Computed values

Q: What does r2SCAN meta-GGA give for a molybdenum-on-titanium substitution in Hf2TiC3 (P2/m, #10) (substitution level 1/4)?
A: The substitution energy is 1.7 eV.

Q: What does PBE+D3(BJ) give for a 2D sheet of CuSnO2 (P4mm, #99) (4-layer) (remark: doubtful)?
A: The density of states within about 0.2 eV of the Fermi level is 0.384 states/eV per atom.

Q: What does r2SCAN meta-GGA give for the ordered Mg0.4Cd0.2Zn0.4Te(010) surface (Imm2, #44) (film thickness 6.7 Å)?
A: The theoretical smallest direct gap is 2.303 eV.

Q: What does r2SCAN meta-GGA give for a fluorine-on-oxygen substitution in antifluorite dipotassium monoxide (Fm-3m, #225) (substitution level 1/8)?
A: The lattice constant a is 6.457 Å, the mean distance from the doped site to its 8 nearest neighbours is 2.908 Å and the change in volume per atom is 4.028 %.